## SbGaO2Se (space group P4mm), +1.5% biaxial strain in the (001) plane, other dimensions held
HSE06 hybrid DFT results
photon energy at which the absorption coefficient reaches 10 μm⁻¹: 2.942 eV
reflectivity at 589 nm: 24.44 %
RI at 589 nm: 2.956
extinction coefficient at 589 nm: 0.000
RI at 193 nm: 1.928
extinction coefficient at 193 nm: 1.834

## Ag2HgS4Si (space group Pmn21)
PBE0 results
photon energy at which the absorption coefficient reaches 10 μm⁻¹: 3.660 eV
reflectivity at 589 nm: 18.07 %
RI at 589 nm: 2.479
extinction coefficient at 589 nm: 0.000
RI at 193 nm: 2.616
extinction coefficient at 193 nm: 1.301

## InAl5SbAs5 (space group P3m1), at 2 GPa
r2SCAN meta-GGA results
photon energy at which the absorption coefficient reaches 10 μm⁻¹: 2.951 eV
reflectivity at 589 nm: 30.17 %
RI at 589 nm: 3.436
extinction coefficient at 589 nm: 0.063
RI at 193 nm: 1.350
extinction coefficient at 193 nm: 2.701

## CsN2Nb (space group Fd-3m)
DFT (PBEsol) results
photon energy at which the absorption coefficient reaches 10 μm⁻¹: 2.006 eV
reflectivity at 589 nm: 33.48 %
RI at 589 nm: 3.598
RI at 193 nm: 2.144
extinction coefficient at 193 nm: 1.018